Computed values

We ran HSE06 on Hf5 Lu2 O13 in C2 and found that its calculated energy band gap is 5.73 eV.
When Cl1 F5 in Pnma is calculated with r2SCAN, the strongest IR peak position is 650 cm-1, the IR intensity of the strongest mode is 832 km/mol per formula unit, the summed intensity of all IR-active modes per unit volume is 22.07 km/mol per Å³, the ratio of strongest-line to total infrared intensity (I_max/I_tot) is 44 % and the highest zone-centre vibrational wavenumber excluding the longitudinal-optical (LO) shift is 748 cm-1.
When Li1 Sc1 Se2 in R-3m is calculated with r2SCAN, the net magnetization is 0.00 Bohr magnetons per atom.
We ran PBE0 on cubic Rb2GeF6 in Fm-3m and found that its calculated energy band gap is 9.42 eV.
We ran HSE06 on F3 Mn1 Na1 in Cmcm and found that its heat of formation is -2.87 eV per atom.
When Al1 Fe1 Nd2 O6 in P21/c is calculated with HSE06, the heat of formation is -3.03 eV per atom.
We ran r2SCAN on Cl7 K1 Mo2 in C2 and found that its spin polarisation of the current along its most favourable direction is 0.0 %, its maximal altermagnetic spin-splitting energy is 0.00 eV, its mean altermagnetic spin-splitting energy ⟨ΔE⟩ is 0.000 eV and its energy by which the lowest altermagnetic ordering is favored over its best non-AM competitor is -2.3 meV per magnetic atom.
When RbSbO3 in Pn-3 is calculated with r2SCAN+rVV10, the net magnetization is 0.00 Bohr magnetons per atom.
We ran r2SCAN on CaICl in P-3m1 and found that its atomic volume is 35.5 Å³/atom.
When Au1 K2 in I4/mmm is calculated with PBE, the atomic volume is 44.5 Å³/atom.
We ran PBE on Lu1 Te2 Zr2 in I4mm and found that its calculated energy band gap is 0.00 eV.
We ran r2SCAN on Li2 Se2 Ti1 in P-3m1 and found that its atomic volume is 18.4 Å³/atom.
When In1 K2 Na1 P2 in Ibam is calculated with HSE06, the calculated energy band gap is 1.90 eV.
When Ca2 Fe2 Na1 O5 in C2 is calculated with PBE+U, the calculated energy band gap is 1.74 eV.
We ran r2SCAN on alpha-Sr3(PO4)2 and found that its net magnetization is 0.00 Bohr magnetons per atom.
When Cr1 Mg1 O4 Si1 in Imma is calculated with r2SCAN+rVV10, the atomic volume is 9.8 Å³/atom.